Calculations on Nb3 Rh1 [Fm-3m] with WC yield an electronic DOS in a window of about ±0.2 eV centered on the Fermi energy of 0.660 states/eV per atom and a ⟨vF⟩ of 3.646 10⁵ m/s.

With GGA-PBEsol, we obtain for B33 NiTi [Cmcm] (-1.5% biaxial strain in the (001) plane) an electronic DOS in a window of about ±0.2 eV centered on the Fermi energy of 0.713 states/eV per atom, a ⟨vF⟩ of 2.080 10⁵ m/s, a total energy per atom referenced to zero strain of 3.826 meV/atom and an average in-plane normal stress (+ tensile, − compressive) of -3.137 GPa.